According to DFT-PBEsol, a (100) film of K2NaNbSe4 (about 12 Å thick (on the ordered crystal's own axes), with S for the outermost Se) has an ionization energy of 5.53 eV.
At the HSEsol level, Rb3MoSe4 (space group I-43m, #217) shows a net magnetic moment of 0.12 μB/atom.
At the DFT-PBEsol level, the (001) facet of AuBiO2 (space group P2_1/m, #11) (slab thickness = 11.8 Å) shows an electron affinity of 3.41 eV.
According to DFT (r2SCAN), Ni_Li in rhombohedral LiNbO3 (space group R3c, #161) (1 out of 8) has a lattice constant a of 5.138 Å, a lattice constant c of 13.92 Å, a mean distance from the doped site to its 6 nearest neighbours of 2.084 Å and a change in volume per atom of 0.287 %.
When bulk ScSi (Cmcm) is measured, the band gap is 0 eV (metallic, no gap). According to DFT (LDA), the (100) facet of CrB-type ScSi (slab thickness = 4.0 Å) has a calculated band gap of 0.00 eV.
According to DFT (r2SCAN), Zn_Rh in MnRhCoGe (space group F-43m, #216) (1 out of 8) has a substitution energy of 1.94 eV.
According to hybrid DFT (HSE06), Au_Cu (next to 3 Cu and 9 Pt) in Pt2Cu (space group P3m1, #156) (1 out of 12) has a density of states within about 0.4 eV of the Fermi level of 0.515 states/eV per atom.
According to DFT-PBEsol, the (110) facet of ordered SrMg0.5Zn0.5 (space group Fm-3m, #225) (slab thickness = 11.2 Å) has a work function of 2.82 eV.